Q: What does DFT (PBEsol) give for TiRhSi (P63/mmc)?
A: The formation energy is -0.93 eV/atom.

Task: estimate the BLYP result for AuRb3I2 (Immm).
Answer: computed VBM–CBM gap 3.49 eV

Task: estimate the PET-OMAD-S (machine-learned potential) result for PdAgZnIn (F-43m).
Answer: lowest optical-branch frequency at the BZ center (negative for an imaginary mode) 101.3 cm^-1

Task: estimate the r²SCAN+rVV10 result for Sn4NiPd (P4/mmm) (at 4 gigapascals).
Answer: density of states N(E) averaged over approximately E_F ± 0.2 eV 0.365 states/eV per atom

Q: What does DFT (LDA) give for lanthanum monogermanide (Pnma)?
A: The density of states N(E) averaged over approximately E_F ± 0.2 eV is 0.861 states/eV per atom.

Task: estimate the PBE0-1/3 result for Al3InP4 (P-4m2).
Answer: computed VBM–CBM gap 3.34 eV

Task: estimate the DFT (PBEsol) result for AlOs6Si (P4/mmm).
Answer: average volume per atom 13.8 Å3/atom

Q: What does DFT (LDA) give for AlZnMgCa (F-43m) (at 4.5 gigapascals)?
A: The lowest optical-branch frequency at the BZ center (negative for an imaginary mode) is 134.1 cm^-1.